Calculated properties

1. SnCu<sub>2</sub>SiP<sub>4</sub> (Aem2): PET-OMAD-S (machine-learned potential) bulk modulus B 86 GPa
2. CaSrP<sub>4</sub> (C2): HISS+SOC mean atomic volume 23 A^3/atom
3. CoI<sub>3</sub> (C2/m), +0.8% strain applied along the [010] axis: SCAN0 computed minimum direct band gap 2.659 eV
4. Pt<sub>5</sub>Co (P4/mmm): PBEsol ΔH<sub>f</sub> 0.0 eV atom⁻¹
5. Ga<sub>2</sub>Mn<sub>2</sub>Y<sub>2</sub>B (C2/m), (100)-plane biaxial strain: -1%: HISS (remark: doubtful: it relaxed to a cell whose proportions differ from the given one's by over 8%) mean atomic volume 17 A^3/atom
6. PbSn2Se3 (Immm): r2SCAN lattice parameter a 4.289 Å, b 6.072 Å, length of lattice vector c 12.88 Å, ρ 6.745 g/cm3, mean nearest-neighbour distance 3.008 Å, minimum first-shell coordination distance d<sub>min</sub> of Se 2.996 Å
7. As<sub>5</sub>P, nanosheet: MACE-MPA-0 (machine-learned potential) (remark: without LO-TO splitting) highest optical phonon frequency at Γ 292 cm^-1
8. Bi<sub>3</sub>S<sub>3</sub>O<sub>2</sub> (I4/mmm), pressure: 1 GPa: rev-vdW-DF2 (remark: doubtful: the gap is so narrow that the bands may be inverted) harmonic average of the effective mass of holes over crystal directions 0.842 m_e